First-principles data

formula & space group & system & method & remark & result \\
\hline
AgNiCoPdO4 & P2/m & double counting: following, bands: r2scan, kelvin: 600 & r²SCAN+DMFT at 600 K, paramagnetic, with an assumed rate for phonons & with mostly assumed scattering & ρ_DMFT(600 K) 131 μΩ-cm \\
K2NaGaSb2 & Ibam & - & DFT-HSE06 & - & calculated min. direct gap 1.19 eV \\
PbGa2Te4 & I422 & - & r²SCAN+rVV10 & - & enthalpy of formation -0.4 eV/atom \\
Ba2OI2 & Ibam & - & r²SCAN+rVV10 & - & theoretical density 5.10 g/cm³; energy above the lowest-energy combination of other phases -40 meV/atom; cohesive energy per atom 4.55 eV/atom \\
CuN3 & I41/amd & - & the Bethe-Salpeter equation (on r²SCAN's bands) & - & BSE binding energy of the lowest singlet exciton 0.301 eV; f_osc (first bright exciton, optimal polarization) 0.5 per nm³; first bright exciton's total oscillator strength 0.32 per nm³; energy difference ΔE between the first non-dark singlet state and the lowest singlet state 0.000 meV; splitting between the lowest singlet and the lowest bright exciton 0.000 meV \\
TiO2 & Fd-3m & - & DFT-r2SCAN & - & magnetic moment per atom 0.0 μB per atom \\
Hf4Zr6Co9AuSn2Bi8 & P-4 & temperature: 300 & derived from AMSET without the carriers' screening of phonons (r²SCAN's bands fitted to HSE06's, with spin-orbit coupling), and from the phonons' Boltzmann equation (r²SCAN) & - & ZT_max (n-type, T = 900 K, κ_ph scaled from 300 K) 0.92 \\
Nb6V3O11 & C2/m & - & r²SCAN+U & - & theoretical density 6.27 g/cm³; energy above the lowest-energy combination of other phases 20 meV/atom \\